Simulation summary

Formula, Symmetry, Theory, Remark, Bulk modulus [GPa]
Cl6Fr2KSc, "Fm-3m, No. 225", PBEsol, -, 20
Co4InNi, "P-6m2, No. 187", PET-OMat-S (machine-learned potential), -, 145
Fe4Hf3V, "P4/mmm, No. 123", r2SCAN, doubtful, 124
AuNiS2, "C2/c, No. 15", MACE-MPA-0 (machine-learned potential), -, 73